crystal	system	theory	remark	result
Cr-substituted polar orthorhombic HfO₂ with Cr on 6.25% of cation sites and 1.56% of the O sites vacant to compensate it	zero pressure, one Hf₃₀Cr₂O₆₃ SQS	HSE06 hybrid DFT	-	tr(ε^S)/3 (static, relative) 20.3; static dielectric tensor component ε11 at fixed strain, with 1 along the long axis a 18.0; static dielectric constant along b at fixed strain 21.7; static dielectric constant along the polar c axis at fixed strain 21.2
P21/c monoclinic ZrO₂ with 6.25% Gd and 3.12% Ti cation-site substitution and 1.56% compensating O-site vacancies	zero pressure, one Zr₂₉Gd₂TiO₆₃ SQS	r2SCAN+rVV10	-	tr(ε^S)/3 (static, relative) 19.9; smallest principal component of the clamped static dielectric tensor 16.9; intermediate principal low-frequency dielectric constant at constant strain, ionic plus electronic 20.6; ε_max^S (static, largest principal value) 22.3
TiO₂ (rutile phase, 8-f.u. supercell, 1 Ti replaced with Zr)	coherent (101) epilayer on RuO₂ substrate, SG P1, ideal rutile crystal axes, single domain, 0 K, const. strain	DFT-LDA	the same calculation in r2SCAN+rVV10 missed its lab check; a very soft mode makes the permittivity uncertain normal to the film; functionals disagree on whether it's polar; for one orientation of the dopants; the cell is polar, so this may be a frozen ferroelectric's response; undoped rutile TiO2 comes out much too soft	mean static dielectric constant ε0 230; through-thickness static relative permittivity 356; static κ along the a axis 290; zero-frequency dielectric constant for E ∥ b 167; static dielectric constant along c 233
monoclinic (P21/c) HfO2 with La on 12.5% of the cation sites and Nb on 12.5% of the cation sites	stress-free, one quasi-random Hf24La4Nb4O64 cell	DFT (PBEsol)	-	tr(ε^S)/3 (static, relative) 22.0; smallest principal component of the clamped static dielectric tensor 17.5; intermediate principal low-frequency dielectric constant at constant strain, ionic plus electronic 22.8; ε_max^S (static, largest principal value) 25.8
tetragonal (P42/nmc) ZrO₂ doped with Ca on 3.12% of the cation sites, with compensating vacancies on 1.56% and uncompensated vacancies on 1.56% of the O sites	zero pressure, one Zr₃₁CaO₆₂ SQS	r2SCAN meta-GGA	the same calculation in r2SCAN+rVV10 missed its lab check	tr(ε^S)/3 (static, relative) 53.1; smallest principal component of the clamped static dielectric tensor 20.2; intermediate principal low-frequency dielectric constant at constant strain, ionic plus electronic 66.5; ε_max^S (static, largest principal value) 72.7
anatase TiO₂ with scandium replacing 3 of the titanium atoms and 1 scandium interstitial in every 12 formula units	lowest-energy arrangement identified, zero stress, space group P1, ideal anatase setting with a ≤ b, monodomain, clamped (constant-strain) response at 0 K	DFT (PBEsol)	the same calculation in r2SCAN+rVV10 missed its lab check; functionals disagree over twofold along one direction; the cell is polar, so this may be a frozen ferroelectric's response	mean static dielectric constant ε0 38.6; static κ along the a axis 34.6; zero-frequency dielectric constant for E ∥ b 60.7; static dielectric constant along c 20.4
rocksalt MgO with 4 Mg replaced by Be in a supercell of 16 formula units	one quasi-random cell, (001) film at +1% biaxial strain, space group P1, pseudocubic axes a ≤ b, single domain at 0 K and fixed strain	DFT-LDA	the same calculation in r2SCAN+rVV10 missed its lab check; r2SCAN+rVV10 misses the rise in permittivity seen in real (Be,Mg)O films	mean static dielectric constant ε0 9.92; through-thickness static relative permittivity 9.37; static κ along the a axis 9.99; zero-frequency dielectric constant for E ∥ b 10.4; static dielectric constant along c 9.41
TiO₂ (rutile phase, 8-f.u. supercell, 1 Ti replaced with Sn)	coherent (101) epilayer on MoO₂ substrate, SG P1, ideal rutile crystal axes, single domain, 0 K, const. strain	r2SCAN+rVV10 with PBEsol's Born charges and ε∞	this method missed its lab check; for one orientation of the dopants; the cell is polar, so this may be a frozen ferroelectric's response; undoped rutile TiO2 comes out much too soft	mean static dielectric constant ε0 103; through-thickness static relative permittivity 120; static κ along the a axis 84.7; zero-frequency dielectric constant for E ∥ b 95.8; static dielectric constant along c 129
vacancy-compensated Ba-doped HfO₂ (monoclinic, P21/c) with 3.12% Ba on cation sites and 1.56% vacancies on O sites	in-plane lattice fixed to the polar phase's (001) plane at +2% biaxial strain, most stable orientation of this phase, one Hf₃₁BaO₆₃ special quasirandom structure	DFT-LDA	not checked against measurements	tr(ε^S)/3 (static, relative) 17.6; static permittivity normal to the film at fixed strain, with its long axis in the film's plane and its twofold axis in the film's plane 19.8; one third of the trace of the optical dielectric tensor 4.95; smallest principal component of the clamped static dielectric tensor 14.8; intermediate principal low-frequency dielectric constant at constant strain, ionic plus electronic 18.0; ε_max^S (static, largest principal value) 19.9
P21/c monoclinic HfO₂ with 3.12% La and 3.12% Al cation-site substitution and 1.56% compensating O-site vacancies	zero pressure, one Hf₃₀LaAlO₆₃ SQS	DFT-LDA	-	tr(ε^S)/3 (static, relative) 18.0; smallest principal component of the clamped static dielectric tensor 15.1; intermediate principal low-frequency dielectric constant at constant strain, ionic plus electronic 19.0; ε_max^S (static, largest principal value) 20.0
(Al, P) co-doped anatase TiO₂ (1 Al_Ti + 1 P_Ti in 8 f.u.)	lowest-energy arrangement identified, zero stress, space group P1, ideal anatase setting with a ≤ b, monodomain, clamped (constant-strain) response at 0 K	DFT (PBEsol)	the same calculation in r2SCAN+rVV10 missed its lab check; the cell is polar, so this may be a frozen ferroelectric's response	mean static dielectric constant ε0 31.4; static κ along the a axis 32.2; zero-frequency dielectric constant for E ∥ b 42.4; static dielectric constant along c 19.6
tetragonal (P42/nmc) Hf0.5Zr0.5O2 with Gd on 12.5% of the cation sites and compensating vacancies on 3.12% of the O sites	clamped to the polar phase's (001) plane at -2% biaxial strain, in its own lowest orientation, one quasi-random Hf14Zr14Gd4O62 cell	DFT-LDA	the same calculation in r2SCAN+rVV10 missed its lab check; the tetragonal cell is distorted, and is tetragonal only on average; nearer to cubic than to tetragonal	tr(ε^S)/3 (static, relative) 26.3; through-thickness static dielectric constant κ at constant strain, for a film with its fourfold axis along the normal 24.7; smallest principal component of the clamped static dielectric tensor 24.4; intermediate principal low-frequency dielectric constant at constant strain, ionic plus electronic 26.5; ε_max^S (static, largest principal value) 28.0
In-substituted polar orthorhombic ZrO₂ with In on 6.25% of cation sites and 1.56% of the O sites vacant to compensate it	film orientation (111), +2% biaxial strain, Zr₃₀In₂O₆₃ simulation cell, one quasi-random structure	DFT-LDA	not checked against measurements	tr(ε^S)/3 (static, relative) 27.3; out-of-plane static dielectric constant at fixed strain 26.1; one third of the trace of the optical dielectric tensor 5.43; static dielectric tensor component ε11 at fixed strain, with 1 along the long axis a 22.1; static dielectric constant along b at fixed strain 28.7; static dielectric constant along the polar c axis at fixed strain 31.0
P42/nmc tetragonal Hf₀.₅Zr₀.₅O₂, Sc on 6.25% of cation sites, compensating O vacancies on 1.56% of O sites	in-plane lattice fixed to the polar phase's (111) plane at -2% biaxial strain, most stable orientation of this phase, one Hf₁₅Zr₁₅Sc₂O₆₃ special quasirandom structure	r2SCAN+rVV10	this method missed its lab check; the tetragonal cell is distorted, and is tetragonal only on average	tr(ε^S)/3 (static, relative) 33.4; static ε^S33 in the film frame, fourfold axis at ~55° to the film normal 35.9; smallest principal component of the clamped static dielectric tensor 18.6; intermediate principal low-frequency dielectric constant at constant strain, ionic plus electronic 37.3; ε_max^S (static, largest principal value) 44.3
Y-substituted polar orthorhombic HfO₂ with Y on 6.25% of cation sites and 1.56% of the O sites vacant to compensate it	film orientation (111), -2% biaxial strain, Hf₃₀Y₂O₆₃ simulation cell, one quasi-random structure	DFT (PBEsol)	not checked against measurements	tr(ε^S)/3 (static, relative) 21.3; out-of-plane static dielectric constant at fixed strain 22.4; one third of the trace of the optical dielectric tensor 5.08; static dielectric tensor component ε11 at fixed strain, with 1 along the long axis a 18.9; static dielectric constant along b at fixed strain 22.8; static dielectric constant along the polar c axis at fixed strain 22.3
ZrO₂:Gd,F (P21/c monoclinic) with 12.5% cation-site Gd and 6.25% anion-site F	zero pressure, one Zr₂₈Gd₄O₆₀F₄ SQS	r2SCAN+rVV10	-	tr(ε^S)/3 (static, relative) 18.9; smallest principal component of the clamped static dielectric tensor 16.0; intermediate principal low-frequency dielectric constant at constant strain, ionic plus electronic 20.0; ε_max^S (static, largest principal value) 20.8
vacancy-compensated La-doped ZrO₂ (monoclinic, P21/c) with 6.25% La on cation sites and 1.56% vacancies on O sites	in-plane lattice fixed to the polar phase's (001) plane at +3% biaxial strain, most stable orientation of this phase, one Zr₃₀La₂O₆₃ special quasirandom structure	r2SCAN+rVV10	not checked against measurements	tr(ε^S)/3 (static, relative) 21.2; static permittivity normal to the film at fixed strain, with its long axis in the film's plane and its twofold axis in the film's plane 23.5; one third of the trace of the optical dielectric tensor 4.82; smallest principal component of the clamped static dielectric tensor 18.1; intermediate principal low-frequency dielectric constant at constant strain, ionic plus electronic 22.0; ε_max^S (static, largest principal value) 23.5
t-phase HfO₂ (P42/nmc) doped with 3.12% Ta (cation-site basis) and 1.56% N (anion-site basis)	zero pressure, one Hf₃₁TaO₆₃N SQS	HSE06 hybrid DFT	the same calculation in r2SCAN+rVV10 missed its lab check; the tetragonal cell is distorted, and is tetragonal only on average; the cell is held, and may deform if free; functionals disagree widely	tr(ε^S)/3 (static, relative) 26.4; smallest principal component of the clamped static dielectric tensor 17.3; intermediate principal low-frequency dielectric constant at constant strain, ionic plus electronic 23.0; ε_max^S (static, largest principal value) 38.7
Pca2_1 HfO₂:La with 6.25% La on the cation sublattice and 1.56% compensating plus 1.56% uncompensated V_O on the O sublattice	zero pressure, one Hf₃₀La₂O₆₂ SQS	HSE06 hybrid DFT	not checked against measurements	tr(ε^S)/3 (static, relative) 22.1; one third of the trace of the optical dielectric tensor 4.61; static dielectric tensor component ε11 at fixed strain, with 1 along the long axis a 19.4; static dielectric constant along b at fixed strain 23.3; static dielectric constant along the polar c axis at fixed strain 23.7
(Lu, Nb) co-doped monoclinic Hf₀.₅Zr₀.₅O₂ (P21/c) with 12.5% Lu and 12.5% Nb on the cation sites	zero pressure, one Hf₁₂Zr₁₂Lu₄Nb₄O₆₄ SQS	DFT-LDA	-	tr(ε^S)/3 (static, relative) 19.7; smallest principal component of the clamped static dielectric tensor 15.8; intermediate principal low-frequency dielectric constant at constant strain, ionic plus electronic 20.6; ε_max^S (static, largest principal value) 22.7
Si-substituted HfO₂ with the tetragonal P42/nmc structure and an Si cation fraction of 6.25%	in-plane lattice fixed to the polar phase's (111) plane at +3% biaxial strain, most stable orientation of this phase, one Hf₃₀Si₂O₆₄ special quasirandom structure	DFT-LDA	the same calculation in r2SCAN+rVV10 missed its lab check; the tetragonal cell is distorted, and is tetragonal only on average	tr(ε^S)/3 (static, relative) 26.2; static ε^S33 in the film frame, fourfold axis at ~55° to the film normal 22.1; smallest principal component of the clamped static dielectric tensor 20.0; intermediate principal low-frequency dielectric constant at constant strain, ionic plus electronic 25.5; ε_max^S (static, largest principal value) 33.3
TiO₂ (rutile phase, 8-f.u. supercell, 1 Ti replaced with Sn)	(110) film clamped to the lattice of IrO2, space group P1, the ideal rutile cell's axes a ≤ b, single domain at 0 K and fixed strain	r2SCAN+rVV10 with PBEsol's Born charges and ε∞	this method missed its lab check; the cell is polar, so this may be a frozen ferroelectric's response; undoped rutile TiO2 comes out much too soft	mean static dielectric constant ε0 362; through-thickness static relative permittivity 117; static κ along the a axis 459; zero-frequency dielectric constant for E ∥ b 473; static dielectric constant along c 153
vacancy-compensated Ca-doped Hf₀.₂₅Zr₀.₇₅O₂ (monoclinic, P21/c) with 3.12% Ca on cation sites and 1.56% vacancies on O sites	zero pressure, one Zr₂₄Hf₇CaO₆₃ SQS	DFT (PBEsol)	-	tr(ε^S)/3 (static, relative) 19.9; smallest principal component of the clamped static dielectric tensor 16.5; intermediate principal low-frequency dielectric constant at constant strain, ionic plus electronic 20.8; ε_max^S (static, largest principal value) 22.4
Ge:Hf₀.₅Zr₀.₅O₂, tetragonal P42/nmc, 6.25% cation-site substitution with 1.56% O-site vacancies that are not charge-compensated	zero pressure, one Hf₁₅Zr₁₅Ge₂O₆₃ SQS	r2SCAN meta-GGA	the same calculation in r2SCAN+rVV10 missed its lab check; the tetragonal cell is distorted, and is tetragonal only on average; functionals disagree widely	tr(ε^S)/3 (static, relative) 52.5; smallest principal component of the clamped static dielectric tensor 20.6; intermediate principal low-frequency dielectric constant at constant strain, ionic plus electronic 37.7; ε_max^S (static, largest principal value) 99.3
Ca-substituted polar orthorhombic ZrO₂ with Ca on 3.12% of cation sites and 1.56% of the O sites vacant to compensate it	film orientation (001), -3% biaxial strain, Zr₃₁CaO₆₃ simulation cell, one quasi-random structure	DFT-LDA	not checked against measurements	tr(ε^S)/3 (static, relative) 23.8; out-of-plane static dielectric constant at fixed strain 28.4; one third of the trace of the optical dielectric tensor 5.44; static dielectric tensor component ε11 at fixed strain, with 1 along the long axis a 19.6; static dielectric constant along b at fixed strain 23.6; static dielectric constant along the polar c axis at fixed strain 28.4
ferroelectric orthorhombic phase of ZrO₂ with 12.5% Si on cation sites, the dopants filling neighbouring cation layers perpendicular to [100] one after another	fully relaxed Zr₂₈Si₄O₆₄ supercell	DFT (PBEsol)	-	tr(ε^S)/3 (static, relative) 28.5; static dielectric tensor component ε11 at fixed strain, with 1 along the long axis a 21.4; static dielectric constant along b at fixed strain 29.3; static dielectric constant along the polar c axis at fixed strain 35.0
P42/nmc tetragonal Hf₀.₅Zr₀.₅O₂, Ga on 12.5% of cation sites, compensating O vacancies on 3.12% of O sites	in-plane lattice fixed to the polar phase's (111) plane at -2% biaxial strain, most stable orientation of this phase, one Hf₁₄Zr₁₄Ga₄O₆₂ special quasirandom structure	DFT (PBEsol)	the same calculation in r2SCAN+rVV10 missed its lab check; the tetragonal cell is distorted, and is tetragonal only on average; linear only in small fields	tr(ε^S)/3 (static, relative) 26.3; static ε^S33 in the film frame, fourfold axis at ~55° to the film normal 26.5; smallest principal component of the clamped static dielectric tensor 24.5; intermediate principal low-frequency dielectric constant at constant strain, ionic plus electronic 25.6; ε_max^S (static, largest principal value) 28.8
tetragonal (P42/nmc) Hf0.75Zr0.25O2 with Al on 12.5% of the cation sites and compensating vacancies on 3.12% of the O sites	stress-free, one quasi-random Hf21Zr7Al4O62 cell	HSE06 hybrid DFT	the same calculation in r2SCAN+rVV10 missed its lab check; the tetragonal cell is distorted, and is tetragonal only on average	tr(ε^S)/3 (static, relative) 32.5; smallest principal component of the clamped static dielectric tensor 18.4; intermediate principal low-frequency dielectric constant at constant strain, ionic plus electronic 30.2; ε_max^S (static, largest principal value) 48.8
Yb-substituted polar orthorhombic ZrO₂ with Yb on 6.25% of cation sites and 1.56% of the O sites vacant to compensate it	zero pressure, one Zr₃₀Yb₂O₆₃ SQS	r2SCAN+rVV10	-	tr(ε^S)/3 (static, relative) 25.0; static dielectric tensor component ε11 at fixed strain, with 1 along the long axis a 21.0; static dielectric constant along b at fixed strain 26.1; static dielectric constant along the polar c axis at fixed strain 27.8
Yb-substituted polar orthorhombic HfO₂ with Yb on 18.8% of cation sites and 4.69% of the O sites vacant to compensate it	zero pressure, one Hf₂₆Yb₆O₆₁ SQS	HSE06 hybrid DFT	the polar phase is strongly distorted; a more distorted form of the stress-free polar phase is lower	tr(ε^S)/3 (static, relative) 22.7; static dielectric tensor component ε11 at fixed strain, with 1 along the long axis a 19.6; static dielectric constant along b at fixed strain 23.0; static dielectric constant along the polar c axis at fixed strain 25.6
Sc-substituted polar orthorhombic HfO₂ with Sc on 6.25% of cation sites and 1.56% of the O sites vacant to compensate it	film orientation (111), +2% biaxial strain, Hf₃₀Sc₂O₆₃ simulation cell, one quasi-random structure	r2SCAN meta-GGA	not checked against measurements	tr(ε^S)/3 (static, relative) 24.7; out-of-plane static dielectric constant at fixed strain 22.5; one third of the trace of the optical dielectric tensor 4.66; static dielectric tensor component ε11 at fixed strain, with 1 along the long axis a 20.3; static dielectric constant along b at fixed strain 26.2; static dielectric constant along the polar c axis at fixed strain 27.5
LaAlO₃ in its perovskite form	(001) film at +1% biaxial strain, space group Imma, pseudocubic axes a ≤ b, single domain at 0 K and fixed strain	DFT (PBEsol)	not checked against measurements	mean static dielectric constant ε0 28.1; through-thickness static relative permittivity 25.4; static κ along the a axis 29.5; zero-frequency dielectric constant for E ∥ b 29.5; static dielectric constant along c 25.4